Simulation summary

LaPS4 (space group P21/m) by r2SCAN+rVV10 → density-of-states mass md* for holes 4.9 m_e, effective valence band density of states (300 K) 2.7e+20 per cm³, energy offset between the first and second valence bands 0.04 eV
Cu3Te2O6Br2 (space group C2/m) by r2SCAN+rVV10 → density-of-states mass md* for holes 5.0 m_e, effective valence band density of states (300 K) 2.8e+20 per cm³, ΔE to next VB (same spin) 0.02 eV
Rh2TeSCl2 (space group Cm) by r2SCAN+rVV10 → density-of-states mass md* for holes 3.4 m_e, effective valence band density of states (300 K) 1.6e+20 per cm³, energy offset between the first and second valence bands 0.37 eV
HgSe (space group Pnma) by r2SCAN+rVV10 → density-of-states mass md* for holes 0.64 m_e, effective valence band density of states (300 K) 1.3e+19 per cm³, energy offset between the first and second valence bands 0.04 eV